Computed values

triclinic Cl14 K1 Zr1 (P1) / r2SCAN+rVV10 / magnetization M 0.1 μB/atom
A15 trichromium silicide / r2SCAN / magnetization M 0.0 μB/atom
orthorhombic Fe$_{3}$Co$_{3}$Ni$_{2}$ (No. 71) / r2SCAN / magnetization M 1.9 μB/atom
orthorhombic NiPt$_{6}$Al (No. 69) / r2SCAN / magnetization M 0.2 μB/atom
KInUCl6 (P-31c) / r2SCAN+U / magnetization M 0.2 μB/atom
hexagonal KAmO$_{2}$(CO$_{3}$) (No. 194) / r2SCAN / magnetization M 0.0 μB/atom
tetragonal Li$_{2}$BaCoO$_{4}$ (No. 121) / r2SCAN+U / magnetization M 0.6 μB/atom
rhombohedral UY$_3$Li$_3$Se$_8$ (R$\bar{3}$m) / r2SCAN+rVV10 / magnetization M 0.0 μB/atom
orthorhombic Nb$_{2}$MnRh$_{3}$ (No. 65) / r2SCAN / magnetization M 0.3 μB/atom
monoclinic MnTi$_{4}$Te$_{8}$ (No. 12) / r2SCAN+rVV10 / magnetization M 0.2 μB/atom
Ca3Mn2O7 (Cmcm) / r2SCAN+U / magnetization M 0.0 μB/atom
AmCdBi2 (I4/mmm) / r2SCAN+rVV10 / magnetization M 0.0 μB/atom
orthorhombic Zr$_{6}$MnIr$_{5}$ (No. 65) / r2SCAN / magnetization M 0.0 μB/atom
monoclinic Sr$_{8}$ZnGa$_{2}$ (No. 12) / r2SCAN / magnetization M 0.0 μB/atom
monoclinic Y$_{6}$RhPd$_{2}$ (No. 14) / r2SCAN / magnetization M 0.0 μB/atom
Rb2Ag2NpTe4 (C2/m) / r2SCAN+rVV10 / magnetization M 0.0 μB/atom
FeTh2Se5 (C2/c) / r2SCAN / magnetization M 0.0 μB/atom
W2Mo5Cr (P2/m) / r2SCAN / magnetization M 0.0 μB/atom
orthorhombic VMn$_{3}$Ir$_{4}$ (No. 47) / r2SCAN / magnetization M 0.0 μB/atom
HgFeO3 (P21/m) / r2SCAN+U+rVV10 / magnetization M 0.0 μB/atom
tetragonal La$_{5}$Cu$_{2}$Sb (No. 140) / r2SCAN / magnetization M 0.0 μB/atom
rhombohedral Ni$_{4}$As$_{3}$SeS$_{4}$ (No. 146) / r2SCAN / magnetization M 0.1 μB/atom
BaPdPuO6 (P-31c) / r2SCAN / magnetization M 0.0 μB/atom
monoclinic PbNiCo$_{3}$O$_{8}$ (No. 12) / r2SCAN+U / magnetization M 0.0 μB/atom
cubic Tl$_{6}$MnTaS$_{8}$ (No. 215) / r2SCAN+rVV10 / magnetization M 0.1 μB/atom
orthorhombic WFe$_{6}$Al$_{5}$ (No. 65) / r2SCAN / magnetization M 0.0 μB/atom
triclinic Sr$_{4}$Pd$_{4}$O$_{11}$ (No. 1) / r2SCAN / magnetization M 0.0 μB/atom
Rb2Pa2PuTe6 (C2/m) / r2SCAN+rVV10 / magnetization M 0.7 μB/atom
monoclinic C$_{6}$H$_{12}$MnN$_{8}$O$_{2}$ (No. 15) / r2SCAN+rVV10 / magnetization M 0.0 μB/atom
monoclinic LiFe(SO$_{4}$)$_{2}$ (No. 4) / r2SCAN+U / magnetization M 0.0 μB/atom
monoclinic BeMnSi$_{2}$O$_{6}$ (No. 15) / r2SCAN+U / magnetization M 0.0 μB/atom
triclinic Ca$_{5}$Co$_{3}$Si$_{4}$O$_{16}$ (No. 2) / r2SCAN+U / magnetization M 0.3 μB/atom